{"formula": "FeGe2", "sg": "Fmmm", "case": "-2% biaxial strain in the (001) plane", "xc": "DFT-PBEsol", "net magnetization [μB per atom]": 0.0}
{"formula": "InSbS4", "sg": "Cmmm", "xc": "DFT-PBEsol", "unit-cell parameter a [Å]": 8.344, "cell parameter along the b axis [Å]": 8.764, "c-axis length [Å]": 3.840, "density [g cm⁻³]": 4.315, "average nearest-neighbor distance [Å]": 2.532, "shortest S–X distance (X in the first shell) [Å]": 2.523}
{"formula": "ordered SnS₀.₂Se₀.₈", "sg": "R-3m, rhombohedral", "case": "biaxially strained by -0.5% in the (0001) plane", "xc": "DFT-PBEsol", "strain along the (0001) plane normal [%]": 0.570}
{"formula": "WMo3Te8", "sg": "Imm2", "xc": "r2SCAN+rVV10", "remark": "doubtful: it includes the strain energy of another functional's geometry", "enthalpy of formation [eV per atom]": -0.2}